DFT results

With DFT (r2SCAN), we obtain for Ca migration by the interstitial mechanism in 4H-SiC (P63mc) (path: the lowest for long-range travel within one plane, charge +2) (remark: a rival form or path lies close; not checked against measurements) a pressure derivative of the migration barrier, dE_m/dP of 4.9 Å3, a strain derivative of the migration barrier for biaxial strain in the (001) plane (tensile positive) of 37 meV/%, a min. dE_m/dε over orientations (uniaxial stress ∥ [100], tensile ε > 0) of 13 meV/% and a largest (most positive) strain coefficient of the migration energy among orientations, under uniaxial tension along [100] of 15 meV/%.
Calculations on Ge migration by the vacancy mechanism in fcc Ir (Fm-3m) (path: the lowest for long-range travel, on Ir's site, paired with a vacancy of Ir) with DFT (PBEsol) (remark: this method missed its lab check) yield a pressure derivative of the migration barrier, dE_m/dP of 2.5 Å3, a strain derivative of the migration barrier for biaxial strain in the (111) plane (tensile positive), minimum over orientations of -161 meV/%, a biaxial strain sensitivity of the activation energy for migration, (111) plane, tension positive, signed maximum over orientations of -24 meV/%, a min. dE_m/dε over orientations (uniaxial stress ∥ [100], tensile ε > 0) of -124 meV/% and a largest (most positive) strain coefficient of the migration energy among orientations, under uniaxial tension along [100] of 22 meV/%.
With DFT (PBEsol), we obtain for diffusion of the C$_{N}$-V$_{N}$ complex in w-aluminium nitride (path: the lowest for long-range travel within one plane, charge +2) (remark: a rival form or path lies close; not checked against measurements) a pressure derivative of the migration barrier, dE_m/dP of 1.5 Å3, a strain derivative of the migration barrier for biaxial strain in the (001) plane (tensile positive) of -28 meV/%, a min. dE_m/dε over orientations (uniaxial stress ∥ [100], tensile ε > 0) of -28 meV/% and a largest (most positive) strain coefficient of the migration energy among orientations, under uniaxial tension along [100] of 16 meV/%.